DFT results

CrSr3Se5 (P6_3/mcm), (11-20)-oriented surface | r²SCAN | surface energy γ: 0.54 J/m²
InZn2SbO6 (R3), (01-15)-oriented surface | r²SCAN | surface energy γ: 1.49 J/m²
X2-scandium oxyorthosilicate, (1 1 0)-oriented surface | r²SCAN | surface energy γ: 1.17 J/m²
ZnCd2Se2S (Imm2), (0 1 0)-oriented surface | r2SCAN+rVV10 | surface energy γ: 0.50 J/m²
Au8GeS6 (Pna2_1), (1 1 1)-oriented surface | r²SCAN (remark: may be polar) | surface energy γ: 0.32 J/m²
FeAlTeO6 (P-31c), (0001) surface | r2SCAN+U (remark: may be polar) | surface energy γ: 2.74 J/m²
CuHf2Ge2 (P4/mbm), (3 0 1)-oriented surface | r²SCAN | surface energy γ: 1.51 J/m²
BiCd4O10B3 (Cm), (0 1 0)-oriented surface | r²SCAN | surface energy γ: 1.60 J/m²
triiron silicide (I-42m), (1 1 0)-oriented surface | r²SCAN | surface energy γ: 1.72 J/m²
Hf3GeO8 (I-42m), (100) surface | r²SCAN | surface energy γ: 1.68 J/m²
Hg2La (P6/mmm), (10-12)-oriented surface | r²SCAN (remark: perhaps lowered by a distortion) | surface energy γ: 0.79 J/m²
LaAg2Zn3 (P6/mmm), (21-31) surface | r²SCAN | surface energy γ: 1.10 J/m²
thorium digermanide (Cmcm), (1 3 0)-oriented surface | r²SCAN | surface energy γ: 0.98 J/m²
Pd8Te (I4/mmm), (3 0 1)-oriented surface | r²SCAN | surface energy γ: 1.25 J/m²
chromium(III) telluride (P-31c), (2-1-11)-oriented surface | r²SCAN | surface energy γ: 0.57 J/m²
NbSbO5 (C2/c), (010) surface | r2SCAN+rVV10 | surface energy γ: 1.12 J/m²